First-principles data

1. NaLaHf2O6 [Imm2]: HSE computed largest energy gap near the Fermi level 5.628 eV, computed occupied-unoccupied gap 5.628 eV